Calculated properties

HSE06 gives a titanium-for-aluminum substitution (site 2 of 2) in D022 VAl3 (I4/mmm) (1 in 27) a DOS within ~0.4 eV of E_F of 0.150 states/eV per atom.

rVV10 predicts that PtIn2 (Fm-3m) has a DOS within ~0.4 eV of E_F of 0.420 states/eV per atom.

SOGGA predicts that N substituting for O in anti-CdI2-type Ti2O (P-3m1) (25% N) (remark: doubtful: the average over energy may be far from the value at the Fermi level itself, and can even change the other way) has a DOS within ~0.4 eV of E_F of 0.537 states/eV per atom.

HSE12s predicts that a neutral Ge-on-C antisite in SnSi4C2Ge3 (Cm) (30-atom cell) has a DOS within ~0.4 eV of E_F of 0.107 states/eV per atom.

HSE12 predicts that a gold-for-iron substitution in L12 Fe3Ga (1 in 24) (remark: doubtful: the cells may differ in a second way, such as a distortion that only some of them made, so their differences needn't come from the stated change) has a DOS within ~0.4 eV of E_F of 0.299 states/eV per atom, a spin polarization near the Fermi level of -20.79 %, a net spin magnetization integrated over the cell of 68.09 μB and a highest spin moment of any atom of 3.276 μB.

r2SCAN+rVV10 gives TaCoAl5 (P4/mmm) a DOS within ~0.4 eV of E_F of 0.434 states/eV per atom.

WC predicts that Ti2CrIr (Fm-3m) has a DOS within ~0.4 eV of E_F of 0.880 states/eV per atom, a spin polarization near the Fermi level of -33.15 %, a highest spin moment of any atom of 0.693 μB, a MCA energy (positive for easy-axis anisotropy) of 0.000 meV atom⁻¹, a magnetocrystalline anisotropy energy per unit volume (positive values favor an easy axis) of 0.000 MJ/m³ and an atomic orbital magnetic moment (most magnetic element) of 0.040 μB.

GGA-PBEsol gives a neutral vacancy on the magnesium sublattice in Mg2HfIn (P4/mmm) (32-atom cell) a DOS within ~0.4 eV of E_F of 0.485 states/eV per atom.

r2SCAN+SOC gives a hafnium-for-lanthanum substitution (site 1 of 2) in LaZnSn (P6_3/mmc) (1 in 12) a DOS within ~0.4 eV of E_F of 0.301 states/eV per atom.

BEEF-vdW predicts that CdAs4 (P2_1/c) has a DOS within ~0.4 eV of E_F of 0.112 states/eV per atom.

r2SCAN+D3(BJ) predicts that a neutral O interstitial in Ag2RhBr6 (P-31m) (27-atom cell) has a DOS within ~0.4 eV of E_F of 0.713 states/eV per atom.

HISS gives a neutral vacancy on the yttrium sublattice in YAsTe (P4/nmm) (48-atom cell) (remark: doubtful: the cells may differ in a second way, such as a distortion that only some of them made, so their differences needn't come from the stated change) a DOS within ~0.4 eV of E_F of 0.276 states/eV per atom.